crystal, system, functional, remark, result
dimer-reconstructed Si(100)-(2×1) surface with each dimer atom capped by one H, "etch step (*Ge)2(*GeH)SiF + HF(g) → (*Ge)2SiF2 + *GeH2 (HF breaking the Si-Ge dimer bond; Ge in place of three of the site's Si neighbours), 1.18 nm² surface cell", r2SCAN+rVV10, not checked against measurements, "adsorption energy of the reactant in the initial state, negative when bound -0.31 eV; energy of the product relative to the separated reactants -1.45 eV"
amorphous SiO2 surface bearing 4.1 OH per square nanometer, "etch step (*O)SiF3 + NH3(g) → *OH + SiF3(NH2)(g) (NH3 breaking the last Si-O back bond; once the site has reacted with 2 HF), Si site with initial Si-F bond lengths of 1.56, 1.57 and 1.57 Å and Si-O of 1.60 Å, cleavage of the 1.60 Å bond, 1.45 nm² surface cell", HSE06-D3(BJ)//r2SCAN+rVV10 with a CCSD(T) cluster correction, "not checked against measurements; one patch of a glass that a learned potential made; one site of one small amorphous model; the surface is metastable, as it has a lower form", energy of adsorption before reaction (negative = favourable) -0.84 eV; reaction energy ΔEr (free reactants → free products) 0.60 eV; final-state energy relative to the separated reactants (products still adsorbed) 0.11 eV; desorption energy E_des of the volatile product 0.49 eV